First-principles data

Crystal & Symmetry & System & Functional & Average volume per atom [Å3/atom] \\
\hline
Cs2MoOBr5 & I4mm & -3% biaxial strain in the (001) plane & r²SCAN & 34 \\